Calculated properties

Calculations on a Ga-on-Al substitution in Mg$_{3}$ZnAl$_{3}$ (P6$_{3}$/m) (1 in 12) with r2SCAN yield a ΔE$_{sub}$ of -0.1 eV.